First-principles data

Ti2MoC2Si (P63mc), neutral Si-on-C antisite (next to 3 Mo and 3 Ti), 48-atom cell, from the pure elements by GGA-PBEsol -> ΔEf 2.94 eV
CoPt3Ni2Al5Cd (C2/m, monoclinic), close pair by HSE (remark: not the ground state) -> density of states N(E) averaged over approximately EF ± 0.4 eV 0.216 states/eV per atom, electron spin polarization in an energy window around EF 7.78 %, M_tot per cell 3.973 Bohr magnetons, maximum local spin moment 1.776 Bohr magnetons
Mn2VCr3W2O16 (Imm2, orthorhombic) by r²SCAN (remark: not the ground state) -> volume 10.3 A^3/atom
SrIrGaO6 (P312, trigonal) by SevenNet-0 (machine-learned potential) -> volume 14.0 A^3/atom